Simulation summary

| compound | symmetry | method | result |
|---|---|---|---|
| GaVI3 | No. 63 | r2SCAN+rVV10 | me* 1.74 mₑ |
| Cu8ZnSi | No. 139 | r2SCAN meta-GGA | enthalpy of formation 0.0 eV atom⁻¹ |
| AgInGeS4(100) surface | No. 82 | r2SCAN meta-GGA | surface energy 0.4 J/m² |
| Na2Mo3Se4 | No. 2 | HSE06 hybrid DFT | computed minimum vertical gap between the valence and conduction bands 1.88 eV; computed Eg (with SOC) 1.79 eV |